Simulation summary

According to r²SCAN with HSE06 band edges, V$_{Nd}$ in NdBa$_2$SbO$_6$ [No. 148] (in the growth that favours it most) has a formation energy with Fermi level at valence band top (charge +3) of 1.11 eV and a formation energy with Fermi level at valence band top (charge +2) of 1.80 eV. At the r²SCAN with HSE06 band edges level, Ca$_{Li}$ in antifluorite Li$_2$O (in the growth that favours it most) shows a formation energy with Fermi level at valence band top (charge +1) of -1.50 eV. At the r²SCAN+rVV10 with HSE06 band edges level, Si on V's site in alpha-V2O5 [Pmmn] (in the growth that favours it most) shows a formation energy with Fermi level at valence band top (charge +2) of -0.03 eV, a formation energy with Fermi level at valence band top (charge 0) of 2.83 eV and a formation energy with Fermi level at valence band top (charge -1) of 4.80 eV. According to r²SCAN with HSE06 band edges, Ta$_{Na}$ in TaBa$_3$NaO$_6$ [No. 167] (in the growth that favours it most) (remark: further charges may be stable) has a formation energy with Fermi level at valence band top (charge +1) of -1.66 eV. At the r²SCAN with HSE06 band edges level, Cl$_{O}$ in scheelite WCaO$_4$ (in the growth that favours it most) (remark: further charges may be stable) shows a formation energy with Fermi level at valence band top (charge +1) of -1.51 eV and a formation energy with Fermi level at valence band top (charge 0) of 2.37 eV. According to r²SCAN with HSE06 band edges, N$_{O}$ in MgGe$_2$O$_5$ [No. 2] (site 2i at 0.41 0.2 0.0, in the growth that favours it most) has a formation energy with Fermi level at valence band top (charge +2) of -0.16 eV. According to r²SCAN with HSE06 band edges, Re$_{Zr}$ in t-ZrO$_2$ (in the growth that favours it most) has a formation energy with Fermi level at valence band top (charge +3) of -6.96 eV, a formation energy with Fermi level at valence band top (charge +2) of -4.60 eV, a formation energy with Fermi level at valence band top (charge +1) of -1.76 eV, a formation energy with Fermi level at valence band top (charge 0) of 2.29 eV and a formation energy with Fermi level at valence band top (charge -1) of 6.82 eV. At the r²SCAN with HSE06 band edges level, Cl$_{O}$ in post-aragonite BaCO$_3$ (site 4e at 0.25 0.55 0.63, in the growth that favours it most) (remark: further charges may be stable) shows a formation energy with Fermi level at valence band top (charge +1) of 0.11 eV. At the r²SCAN with HSE06 band edges level, O$_{N}$ in alpha-NaFeO2-type HfSrN$_2$ (in the growth that favours it most) (remark: further charges may be stable) shows a formation energy with Fermi level at valence band top (charge +1) of -1.15 eV and a formation energy with Fermi level at valence band top (charge 0) of 0.04 eV. According to r²SCAN with HSE06 band edges, La$_{Ba}$ in Ba$_2$Sc$_2$B$_4$O$_{11}$ [No. 15] (in the growth that favours it most) (remark: further charges may be stable) has a formation energy with Fermi level at valence band top (charge +1) of -2.92 eV. At the r²SCAN with HSE06 band edges level, F$_{O}$ in wolframite-type VInO$_4$ (site 4g at 0.29 0.4 0.04, in the growth that favours it most) (remark: further charges may be stable) shows a formation energy with Fermi level at valence band top (charge 0) of 0.26 eV. At the r²SCAN with HSE06 band edges level, C$_{O}$ in triclinic Mg$_2$B$_2$O$_5$ (site 2i at 0.06 0.86 0.3, in the growth that favours it most) (remark: further charges may be stable) shows a formation energy with Fermi level at valence band top (charge +4) of -2.78 eV, a formation energy with Fermi level at valence band top (charge +3) of -1.00 eV and a formation energy with Fermi level at valence band top (charge +2) of -0.30 eV. At the r²SCAN with HSE06 band edges level, Al$_{Sn}$ in SnSrF$_6$ [No. 225] (in the growth that favours it most) (remark: further charges may be stable) shows a formation energy with Fermi level at valence band top (charge 0) of 0.93 eV. According to r²SCAN with HSE06 band edges, Cr$_{Y}$ in hexagonal Y$_2$O$_2$S [No. 164] (in the growth that favours it most) has a formation energy with Fermi level at valence band top (charge +2) of 0.49 eV. According to r²SCAN with HSE06 band edges, Gd$_{Bi}$ in Ir$_2$GaBiS$_6$ [No. 11] (in the growth that favours it most) has a formation energy with Fermi level at valence band top (charge 0) of 0.34 eV. According to r²SCAN with HSE06 band edges, W$_{Sb}$ in Mg$_4$Sb$_2$O$_9$ [No. 165] (in the growth that favours it most) (remark: further charges may be stable) has a formation energy with Fermi level at valence band top (charge +1) of -2.95 eV.